Simulation summary

* gaseous TaO(OH), name: hydroxooxotantalum: ωB97M-V//ωB97X-D3(BJ) (remark: spin-contaminated) Ta 6s contribution to the orbital from which the electron is removed in vertical ionisation 58 %, Ta 5d contribution to the orbital from which the electron is removed in vertical ionisation 33 %, hole-orbital weight outside the occupied free-atom shells (vertical ionization) 6 %, RMS radius of the orbital vacated by vertical ionization 1.7 Å